DFT results

## triclinic Ag$_3$Ga$_2$P$_3$ [No. 1]
r2SCAN+rVV10 results
density: 6.06 g/cm³
energy above competing phases: 60 meV/atom
cohesive energy: 3.48 eV/atom
states at Fermi level: 0.12 per eV per atom

## hexagonal C$_2$Re$_2$W(10-13) [No. 194]
r²SCAN results
surface energy: 3.83 J/m²

## orthorhombic CoPd$_2$Si [No. 62], double counting: fixed, bands: r2scan, kelvin: 600
r2SCAN+DMFT at 600 K with a fixed double counting results
magnetic ions' share of the states at the poorer edge of the gap by DMFT, taken as 0 if there is no gap or a wide band sets it: 0.00 %

## FePO4 [Cmcm]
r2SCAN+U results
mean voltage with Li down to 1.5 V: 2.71 V
capacity for Li down to 1.5 V: 533 mAh/g
change of volume with Li down to 1.5 V: 36 %
share of the capacity that fully reducing Fe could supply: 100 %

## tetragonal Nb$_2$O$_7$Rh [No. 136]
r2SCAN+rVV10 results
remark: the magnetic order is undecided
net moment: 0.10 μB per atom

## triclinic Mg$_2$Se$_5$W [No. 1]
r2SCAN+rVV10 results
density: 5.78 g/cm³
energy above competing phases: 63 meV/atom
cohesive energy: 4.10 eV/atom

## triclinic Ag$_4$S$_3$Zn [No. 1]
r2SCAN+rVV10 results
density: 6.14 g/cm³
energy above competing phases: 50 meV/atom
cohesive energy: 3.22 eV/atom

## Mg2HgZnTe4 [I-4]
HSE06 results
theoretical least direct gap: 2.12 eV

## tetragonal AsCrFMn [No. 129]
r2SCAN+rVV10 results
volume: 14.3 Å³ per atom

## Mg3MoN4 [P-6m2]
r²SCAN results
energy of formation: -0.64 eV per atom

## orthorhombic CMgN$_2$(011) [No. 62]
r2SCAN+rVV10 results
ionization potential: 6.04 eV

## orthorhombic AlGaS$_3$ [No. 62]
HSE06 results
theoretical band gap: 3.81 eV

## La3O4 [P-3m1]
r²SCAN results
density: 5.87 g/cm³
energy above competing phases: 88 meV/atom
cohesive energy: 6.73 eV/atom
states at Fermi level: 0.13 per eV per atom

## monoclinic CrLiMgO$_4$V [No. 10]
r2SCAN+U results
largest atomic moment: 2.41 μB
magnetisation: 0.00 T
lead of parallel spins over the best other order: -147.8 meV per magnetic atom

## LiZnScN2 [P3m1]
AFQMC on cohesion (with the RPA's size correction) results
cohesive energy by AFQMC: 4.35 eV per atom
share of the cohesive energy that comes from correlation: 46 %

## trigonal Te$_7$Ti$_3$ [No. 147]
r2SCAN+rVV10 results
theoretical band gap: 0.00 eV